initially bare amorphous HfO2, then modified (O replaced by 2 Br: 0.8 per nm²), recoil ejection of HfBr from the surface, kick along the outward normal to the group HfBr as a whole with ligands that it shared with its neighbours, which has 5 Hf-O and 1 Br-Hf bonds to the surface and whose Hf lies 1.65 Å below the highest atom, 1.19 nm² cell at 0 K / r²SCAN molecular dynamics (remark: not checked against measurements; a learned potential made the glass) / outward kinetic energy left to the HfBrO2 once it has escaped (estimated after a recoil of 21.35 eV): 1.1 eV / outward kinetic energy left to the HfBrO2 once it has escaped (estimated after a recoil of 28.97 eV): 9.83 eV